Computed values

Co4 La1 P12 (Im-3) by DFT (r2SCAN) → number of electrons in occupied 5d states per La atom 2.3, centre of gravity of the occupied La 5d states with respect to the Fermi energy -5.82 eV, number of electrons in occupied 4f states per La atom 0.4, centre of gravity of the occupied La 4f states with respect to the Fermi energy -2.81 eV, number of electrons in occupied 3d states per Co atom 7.9, centre of gravity of the occupied Co 3d states with respect to the Fermi energy -3.07 eV
C14H20N2O (P-1) by r2SCAN+rVV10 → number of electrons in occupied 2p states per C atom 2.8, mean energy of the filled carbon 2p states measured from the valence band edge -4.97 eV, number of electrons in occupied 1s states per H atom 0.7, mean energy of the filled hydrogen 1s states measured from the valence band edge -5.39 eV, number of electrons in occupied 2p states per O atom 4.6, mean energy of the filled oxygen 2p states measured from the valence band edge -3.53 eV